Simulation summary

At the DFT-r2SCAN level, Sr₄TiNb₃O₁₂ [P4/mmm, tetragonal] shows a mass density of 5.60 g cm⁻³, an energy above the convex hull of competing phases of 4 meV per atom, a cohesive energy per atom of 6.45 eV per atom and a total DOS at the Fermi energy of 0.23 per eV per atom. At the Boltzmann equation in r2SCAN+rVV10 level, GaAlSb2 [R3m] shows a relative coherence contribution to the lattice thermal conductivity at 300 K (BTE, r2SCAN) of 0.13 %, a max/min LTC anisotropy at 300 K (DFT-r2SCAN + BTE) of 1.09, a lattice thermal conductivity along the least conductive direction at 300 K (BTE, r2SCAN) of 38.05 W/(m·K), a mean relative spectral width of the phonon modes at 300 K from Boltzmann transport theory at the r²SCAN level of 0.39 % and a BTE-calculated mean phonon thermal conductivity κph at 300 K using the r²SCAN functional of 40.24 W/(m·K).